formula  symmetry  theory  remark  E_form [eV atom⁻¹]
BaPt4Au  P-6m2  GGA-PBEsol  -  -0.47
CaLaCoNi  Amm2  optB88-vdW  doubtful: it includes the strain energy of another functional's geometry  -0.06